Computed values

InNiSn (P42/mmc) by AM05 (remark: doubtful: it includes the strain energy of another functional's geometry) → formation energy -0.08 eV per atom